bare (110) face of RuO2, HfCl4 adsorbed, slab cell with a surface area of 1.18 nm² | r2SCAN+rVV10 (remark: r2SCAN+rVV10's magnetism here may be an artefact) | nearest-neighbour distance from the molecule's Hf to surface O 2.07 Å | nearest-neighbour distance from the molecule's Cl to surface Ru 2.38 Å | relative lengthening of the molecule's most elongated Hf-Cl bond upon adsorption 19 % | adsorbate net charge from Bader analysis 0.20 e
a-MoO3 surface (4.1 OH nm⁻²) representing the native oxide of molybdenum, tetrakis(dimethylamido)hafnium adsorbed on a full inhibitor layer of pyridine (bound by pyridine → C5H4N* + H*; 2.0 per nm²), less one molecule per cell,, slab cell with a surface area of 1.46 nm² | r2SCAN+rVV10 (remark: one patch of a glass that a learned potential made) | nearest-neighbour distance from the molecule's Hf to surface O 2.26 Å | h(Hf) of the precursor above the uppermost heavy atom of the unperturbed layer 0.4 Å | adsorbate net charge from Bader analysis 0.15 e
(101)-oriented α-cristobalite SiO2 capped with 4.9 OCH3 per nm² of surface, HfCl4 adsorbed, slab cell with a surface area of 1.63 nm² | r2SCAN+rVV10 | nearest-neighbour distance from the molecule's Hf to surface O 2.28 Å | relative lengthening of the molecule's most elongated Hf-Cl bond upon adsorption 4 % | adsorbate net charge from Bader analysis -0.06 e